* PtNiGeSi (space group P4mm): PET-OMat-S (machine-learned potential) GH 48.69 GPa, Hill Young's modulus EH 131.7 GPa, second-order elastic constant C11 168.2 GPa, second-order elastic constant C12 138.8 GPa, second-order elastic constant C13 113.5 GPa, second-order elastic constant C33 291.8 GPa
* AgBi3 (space group Pm-3m): MACE-MPA-0 (machine-learned potential) GH 6.59 GPa, Hill Young's modulus EH 18.88 GPa, second-order elastic constant C11 51.28 GPa, second-order elastic constant C12 44.07 GPa, second-order elastic constant C44 9.86 GPa, VRH Poisson's ratio 0.432
* hexagonal FePd (space group P-6m2, No. 187): SevenNet-0 (machine-learned potential) GH 45.73 GPa, Hill Young's modulus EH 122.2 GPa, second-order elastic constant C11 143.2 GPa, second-order elastic constant C12 82.24 GPa, second-order elastic constant C13 98.47 GPa, second-order elastic constant C33 391.1 GPa
* rhombohedral ordered Mg0.5Zn0.5GeO3 (space group R3, No. 146): MACE-MPA-0 (machine-learned potential) GH 72.76 GPa, Hill Young's modulus EH 189.4 GPa, second-order elastic constant C11 324.2 GPa, second-order elastic constant C12 133.7 GPa, second-order elastic constant C13 74.68 GPa, second-order elastic constant C33 246.7 GPa
* Ag3Pd3Sn2 (space group Pm): SevenNet-0 (machine-learned potential) GH 14.71 GPa, Hill Young's modulus EH 41.96 GPa, VRH Poisson's ratio 0.426, speed of sound (longitudinal, polycrystalline) 3.347 km/s, isotropic aggregate VS 1.202 km/s, elastic Debye temperature θD 155.3 K
* rhombohedral ordered In0.5Al0.5Bi (space group R3m, No. 160), in the InAlSb2 lattice: GGA-PBEsol GH 17.16 GPa, Hill Young's modulus EH 46.83 GPa, second-order elastic constant C11 83.90 GPa, second-order elastic constant C12 47.57 GPa, second-order elastic constant C13 41.69 GPa, second-order elastic constant C33 89.83 GPa
* zinc-blende Si0.5Ge0.5: GGA-PBE GH 56.22 GPa, Hill Young's modulus EH 134.6 GPa, ΔE relative to P-6m2 -11.24 meV/atom, VRH Poisson's ratio 0.197, calculated Vickers hardness (empirical relation) 8.490 GPa
* trigonal ordered Cd0.75Zn0.25Te (space group P3m1, No. 156): PET-OMAD-S (machine-learned potential) GH 15.35 GPa, Hill Young's modulus EH 41.00 GPa, second-order elastic constant C11 61.53 GPa, second-order elastic constant C12 33.54 GPa, second-order elastic constant C13 27.00 GPa, second-order elastic constant C33 77.19 GPa